PdSe$_2$ (palladium diselenide) [Pa$\bar{3}$], (110) face, film 9.0 angstroms in thickness
functional: optB88-vdW
remark: doubtful: it includes the strain energy of another functional's geometry
surface energy: 0.74 J/m²

3R-molybdenum diselenide, atomically thin sheet, 1 monolayer
functional: GLLB-SC
hole mass (harmonic mean over directions): 0.656 m_e

MnP-type platinum silicide
functional: PW91
density of states within about 0.4 eV of the Fermi level: 0.245 states/eV per atom

CoP [Pnma]
functional: DFT (PBEsol)
energy of formation: -0.72 eV per atom
observed: formation enthalpy -30 kcal/mol (orthorhombic, 298 K)